Simulation summary

Formula; Space group; System; Functional; Remark; Result
F-terminated m-HfO2(-111) (18.3 F nm⁻²); -; "reaction Hf* + F* + HCOOH(g) → Hf(HCOO)* + HF(g) at a top Hf atom (originally bonded to 6 F; already out on the surface, 6.3 Å from its lattice site), rebuilt surface structure, A_cell = 1.31 nm²"; RPBE//r2SCAN+rVV10; "not checked against measurements; includes a rearrangement of the surface; the surface has many rebuilt forms, and lower ones may exist; the surface is metastable, as it has a lower form"; reaction energy for uptake of the ligand 1.46 eV
rutile O2Sn; P42/mnm, tetragonal; pair made of a vacancy on the tin sublattice and a substitutional germanium impurity at the tin site (V_Sn–Ge_Sn), in the lowest-energy configuration along its migration path; DFT-HSE06; "depends on the cell's size; a rival form or path lies close; not checked against measurements"; "lowest eigenvalue of the elastic dipole tensor in charge state -4, with the Fermi level at the VBM (positive for lattice expansion) 2.7 eV; elastic dipole P_mid (intermediate eigenvalue, positive for outward expansion of the crystal), charge -4, EF = VBM 3.3 eV; maximum principal elastic dipole, charge -4, EF − E_VBM = 0 (positive for expansion) 4.3 eV"
hydroxylated (-111) surface of monoclinic ZrO2 with 4.5 bridging OH groups per nm²; -; "C atom (in C4H13N2Si; bonded to 3 H and N; one of 4 alike) of the adsorbed product of the step O-H* + SiH(NMe2)3 → O-SiH(NMe2)2* + HNMe2, adsorbed at a surface density of 0.75 × 10¹⁴ per cm²"; r2SCAN ΔSCF on r2SCAN+rVV10 geometries; "not checked against measurements; the product may have lower forms"; "ΔEB(C 1s) relative to gas-phase 3DMAS (C bound to 3 H and N) -0.30 eV; initial-state contribution to the C 1s core-level shift relative to C bonded to 3 H and N in gas-phase SiH(NMe2)3 0.67 eV; final-state component of the C 1s XPS shift relative to C with 3 H and N neighbors in gaseous tris(dimethylamino)silane -0.97 eV"
interstitial N2 in a-InGaZnO4; -; -; HSE06 (relaxed in HSE06); "a learned potential made the glass; not checked against measurements; a lower hop is often missed; one hop doesn't show how mobile it is"; site-to-site standard deviation of the lowest activation energy for a single N2 hop (sites beside voids, charge 0) 0.89 eV
H-passivated Ge0.875Sn0.125(001)-2×1, except at the reaction site, pseudomorphic to Ge with −1.9% in-plane strain; -; reaction Si2H6(g) → SiH3* + SiH3* (dissociative adsorption) at the two atoms of one dimer (bare Ge and bare Ge), 2.56 nm² supercell; HSE06-D3(BJ)//r2SCAN+rVV10; "not checked against measurements; one random arrangement of the alloy"; "pre-reaction adsorption energy, negative when bound -0.61 eV; ΔE_rxn from the separated reactants to the product -2.21 eV"
Al vacancy near the interface of Al0.25Ga0.75N strained in-plane to the GaN(0001) lattice; -; 4.2 Å into the Al0.25Ga0.75N from interface 1, the Ga face, (0001), of GaN against Al0.25Ga0.75N, at a site bonded to 4 N, Fermi level at the VBM of GaN, against fcc Al; HISS; "one site in one model; the defect moves or rebonds away from this site; a hybrid's energy for a metal is a doubtful reference; not checked against measurements"; "formation energy (q = +4) 6.09 eV; formation energy (q = +3) 6.62 eV; formation energy (q = +2) 8.15 eV"
amorphous Ga-Zn oxide (Ga:Zn = 1:1); -; Zn atom (bonded to 4 O at 1.95 to 2.03 Å), defect-free, quenched sample 5; HSE06 on r2SCAN geometries; "such values missed their lab check; a learned potential made the glass"; ⁶⁷Zn quadrupolar coupling constant C_Q 20.7 MHz
α-GaN; -; pair made of a vacancy on the gallium sublattice and a substitutional cadmium impurity at the gallium site (V_Ga–Cd_Ga), μ_tot(q = 0) = 2 μB, μ_tot(q = -1) = 3 μB, q = 0 in a metastable atomic configuration; DFT-HSE06; "the same atoms are lower as another defect; may be a broken-symmetry spin state; the spin is unsure; such energies were too low in their lab check"; "vertical transition energy for radiative electron capture, initial charge state 0 1.75 eV; vertical optical ionization energy, electron to the conduction band, initial charge state -1 2.69 eV; vertical luminescence energy for valence-band hole capture, initial defect charge -1 0.53 eV; E_opt (vertical), hole photoionization to the valence band from charge 0 1.46 eV"
slab model of the antipolar orthorhombic Pbca ZrO2 (001) surface (free-standing, 6 cation layers); -; indexed on a 10.1 × 5.3 × 5.1 Å cell, bare, doped with 1 Al for Zr and 1 interstitial H per 53 Å² cell, dopants in the middle layers; one-shot HSE06 on r2SCAN+rVV10 orbitals and geometries; "not checked against measurements; includes a lasting rearrangement of the host; the k-mesh can miss a band edge"; "ionization potential (IP) at the face with the higher vacuum level 8.45 eV; ionization potential (IP) at the face with the lower vacuum level 7.38 eV; χ (face with higher E_vac) 3.74 eV; lower-vacuum-level-side electron affinity 2.67 eV; theoretical energy band gap (counting any surface states) 4.72 eV"
tetragonal SrTiO3; I4/mcm; Cd on Ti's site, net spin 1 μB at charge +1 and 0 μB at charge 0, in a metastable form at charge 0; DFT-HSE06; "depends on the cell's size; may include a distortion of the host itself"; "configuration coordinate displacement ΔQ for the +1/0 transition 3.33 amu^½ Å; maximum displacement of any atom between the q = +1 and q = 0 geometries 0.41 angstrom"
hexagonal La2O3; -; substitutional silicon impurity at the lanthanum site (Si_La), total spin moment of 0 μB in the +1 charge state and 1 μB in the 0 charge state; DFT-r2SCAN; "one charge is never the lowest (negative U); depends on the cell's size"; "configuration coordinate displacement ΔQ for the +1/0 transition 2.91 amu^½ Å; maximum displacement of any atom between the q = +1 and q = 0 geometries 0.16 angstrom"
Si dangling bond with three Si back-bonds in the near-interface region of Si(001) covered by HfO2; -; 0.7 Å into the Si from interface 2, the lower (001) face of Si against HfO2, total charge 0, reaction: Si-H → bare Si + H on a nearby anion; DFT-HSE06; "one path at one site in one model; the atom ends bonded to another, not bare; this method missed its lab check"; "barrier height for the reverse reaction 0.98 eV; EFS − EIS 0.27 eV"
surface reaction Ta(NH2)I4* → TaI4* + NH2* on the N termination of ε-phase TaN(10-11); -; -; harmonic transition-state theory on optB88-vdW//rev-vdW-DF2; "the same calculation in rev-vdW-DF2 missed its lab check on barriers; the barrier may be far too high, as the path may not begin at the reactant's lowest pose; only an estimate, as no saddle converged"; "200 °C forward rate constant, log10(k/s⁻¹) 2.4; 300 °C forward rate constant, log10(k/s⁻¹) 4.3; 400 °C forward rate constant, log10(k/s⁻¹) 5.6; 300 °C reverse rate constant per site at unit coverages, log10(k/s⁻¹) -0.5"
Sb at the Σ13 (431)[-111] symmetric tilt grain boundary in bcc Mo; -; solute swapped for a Mo atom 1.7 Å from the plane of the boundary, one per 1.01 nm² of boundary area; DFT-r2SCAN; this method missed its lab check; solute segregation energy, referenced to a substitutional site in bulk Mo (negative values favour segregation) -0.41 eV
V at the Cu(111)/TiN(111) coincidence interface with N-terminated TiN; -; one solute per 0.66 nm² of interface, lattice-matched at 4:3 surface cells with a 30° twist, mismatch strain of -2.4% and -2.4% taken up by TiN; DFT-r2SCAN; "this method missed its lab check; an idealized interface, with no sites tried inside the TiN; the two sides sheared, so it depends on the coverage"; "Rice-Wang change in cleavage work per impurity atom (negative when embrittling), impurity left on the Cu side of the cleaved interface 2.06 eV; change in the Griffith work of interfacial separation due to the solute (solute on the Cu fracture surface) 0.50 J/m²"
wurtzite AlN; P63mc; Y on Al's site next to a vacancy of N, charge -1, spin 1, about Cs symmetry, nucleus: Y with 4 N at 2.20 to 2.89 Å, part of the defect and with the most spin; PBEsol on HSE06 geometries; the ground state is unsure; site spin magnetisation (Voronoi-cell integration) 0.467 electrons
cyclo-C(CHCH)CHCHCHCH_ads at the Al/Ru-terminated RuAl(110) surface; -; -; rev-vdW-DF2; this method missed its lab check; formation energy referenced to gas-phase CH4 and H2 6.03 eV
vacant O site with 2 additional H near the a-HfO2/a-SiO2 interface (model #2); -; at a depth of 0.3 Å in amorphous HfO2 from interface 1; DFT-r2SCAN; "one site in one model; shallow levels aren't counted; the passivant doesn't stay bonded at the defect; includes a wider rearrangement of the stack; its depth differs with its charge"; "most stable defect charge state with the Fermi energy at the amorphous HfO2 valence-band edge 4 e; stable charge state with the Fermi level at the conduction band minimum of a-HfO2 0.00 e"
α-cristobalite SiO2(101) at a hydroxyl coverage of 4.9 nm⁻² (one OH per silanol Si); -; "reaction O-Si(SiCl3)Cl2* + H2O2 → O-Si(SiCl3)Cl(OOH)* + HCl (co-reactant's ligand exchange; following O-H* + Si2Cl6 → O-Si(SiCl3)Cl2* + HCl; the grafted Si is bonded to one O of the surface; SiCl3 = trichlorosilyl), cell area 1.63 nm²"; transition-state theory on HSE06-D3(BJ)//r2SCAN+rVV10; r2SCAN+rVV10 missed its lab check on barriers; "base-10 log of the elementary-step rate constant, in s⁻¹, from the adsorbed initial state at 300 °C 4.2; base-10 log of the elementary-step rate constant, in s⁻¹, from the adsorbed initial state at 400 °C 5.3"
bare Si(100), with buckled dimers (p(2×2)); -; "reaction AlMe2* → AlMe* + Me* (further dissociation; following AlMe3 → AlMe2* + Me*; the grafted Al is bonded to two Si of the surface), 1.18 nm² cell"; r2SCAN+rVV10; -; final-state C–Si bond length (new bond) 1.89 angstrom
AlGa3P4; P-43m, cubic; chlorine in an interstitial position (Cl_i), chemically ordered alloy; DFT-r2SCAN; -; "chlorine Bader net charge at a total defect charge of +1 -0.77 e; chlorine Bader net charge at a total defect charge of -1 -0.86 e"
formation of Sn(SiHCl2)Cl3 from SnCl4 and SiHCl via gas-phase insertion; -; -; ωB97X-D3(BJ); -; "entropy of reaction at 298 K and 1 bar -150.4 J/(mol K); ZPE contribution to the enthalpy of reaction 10.6 kJ mol⁻¹"
H2 adsorbate on the IrAl(110) slab with mixed Al–Ir termination and a pre-existing Cl adlayer of 8.8 atoms/nm²; -; supercell area of 1.02 nm²; r2SCAN+rVV10//rev-vdW-DF2; "the same calculation in rev-vdW-DF2 missed its lab check on clean surfaces; it may split as it lands"; E_ads − E_ads(clean surface), positive if weaker 0.00 eV
InMe3 adsorbed on bare RuO2(110); -; coverage 0.85 per nm², intact; vdW-DF2; "the same calculation in r2SCAN+rVV10 missed its lab check; at best metastable, as a reacted form is lower in r2SCAN+rVV10"; ΔE_ads (negative means binding) -1.01 eV
Al(CH3)3 on Ru(10-15) + 2.4 Me-amd/nm² precoverage; -; 1.69 nm² cell, Me-amd: N,N'-dimethylacetamidinate; optB88-vdW//rev-vdW-DF2; "the same calculation in rev-vdW-DF2 missed its lab check on clean surfaces; an adsorbed state may be short-lived; it may split as it lands; the clean surface was searched harder than the layer; the clean surface's cell may differ in width"; E_ads − E_ads(clean surface), positive if weaker 0.60 eV
AlCV2; P63/mmc, hexagonal; palladium in an interstitial position (Pd_i); PBEsol on r2SCAN geometries; not checked against measurements; solution energy of Pd relative to bulk Pd 2.02 eV
monoclinic HfO2; P21/c, monoclinic; pair made of a substitutional tantalum impurity at the hafnium site and a substitutional nitrogen impurity at the oxygen site (Ta_Hf–N_O), at the O site with 4 Hf neighbors (average distance 2.20 Å), spin moment 0 μB in the 0 charge state and 1 μB in the -1 charge state; DFT-r2SCAN; "from an extrapolated curve; such barriers missed their lab check, and real ones can be far lower"; "classical e⁻ capture barrier (CCD curve crossing, q_initial = 0) 0.06 eV; ΔEb for e⁻ capture (Marcus), initial charge state 0 0.06 eV"
Si0.5Ge0.5(100)-(2×1), with one H on each dimer atom; -; etch step (*Ge)(*Si)(*SiH)GeH + HF(g) → (*Ge)(*SiH)GeHF + *SiH (HF breaking the Ge-Si back bond), at the Ge that starts bonded to H at 1.54, Si at 2.40, Si at 2.46 and Ge at 2.44 Å, whose 2.40 Å bond breaks, 1.22 nm² cell; r2SCAN+rVV10; one random arrangement of the alloy; "Ge-F distance at the transition state (a bond that the reaction forms) 2.08 Å; Si-H distance at the transition state (a bond that the reaction forms) 1.84 Å; scissile F–H bond length in the transition structure 1.11 angstrom; scissile Ge–Si bond length in the transition structure 3.08 angstrom; lower limit of the transition-state imaginary vibrational frequency 587 1/cm"
amorphous In-Zn oxide (In:Zn = 2:1); -; "In atom (with a share of the trapped electrons; neighbours O at 2.07, 2.16, 2.23 and 2.24 Å; nearest metal In at 2.91 Å; 1.88 Å from the defect) at an O vacancy with one H 2.5 Å away (charge -1; as H on metal; the missing O was bonded to 4 In; the metals nearest to the vacant site are In at 1.6 Å, In at 1.9 Å, In at 2.4 Å, In at 2.6 Å and Zn at 3.6 Å)"; DFT-r2SCAN; "such values missed their lab check, which had only other elements; a learned potential made the glass; it may ionize in a larger cell; metals trap two of the electrons, and in HSE06 such forms are almost never as stable as charge +1"; "¹¹⁵In NQCC (C_Q) 191 MHz; electric-field-gradient (EFG) asymmetry η 0.77"
HI* → H* + I* step on ZrSi2(021) terminated by Si (axes c < a < b); -; -; r2SCAN+rVV10//rev-vdW-DF2; not checked against measurements; ΔrE for separately adsorbed species -2.20 eV
the second transition state in the aqueous cleavage of the Zr-O bond of Zr(OH)3-OZr(OH)3 (a cluster model of ZrO2) by H2PO4⁻; -; "3 further explicit waters, etchant at 1 mol/L, a path on which the metal first binds the new group; at this point: H transfer"; ωB97M-V/SMD//B3LYP-D4; -; "Zr-O WBO (bond to leaving group) 0.25; intrinsic atomic orbital (IAO) charge of the departing oxygen -0.74 e"
am-In2O3; -; "O atom (bonded to 3 In; 2.91 Å from the defect) at interstitial H (charge +1; as a hydroxyl; nearest metals In at 2.6 Å, In at 2.7 Å, In at 2.7 Å, In at 2.9 Å and In at 2.9 Å)"; DFT-r2SCAN; "such values missed their lab check; a learned potential made the glass"; "C_Q(¹⁷O) 2.63 MHz; electric-field-gradient (EFG) asymmetry η 0.49"